Simulation summary

Nb3Si2 (P4/mbm, no. 127) / r2SCAN meta-GGA / N(E) within ~0.2 eV of EF: 0.598 states/eV per atom